Calculated properties

## low-density a-InGaZnO4 model with ρ = 4.75 g·cm⁻³, O atom (bonded to 1 Ga and 2 Zn; 2.78 Å from the defect) at an O vacancy (charge 0; the missing O was bonded to 1 In and 3 Zn; nearest metals Zn at 1.6 Å, In at 1.6 Å, Zn at 2.3 Å, Zn at 3.0 Å and Zn at 3.1 Å)
r²SCAN results
remark: such values missed their lab check; a learned potential made the glass; includes a lasting rearrangement of the glass
quadrupole coupling C_Q of ¹⁷O: 5.65 MHz
field-gradient asymmetry η: 0.41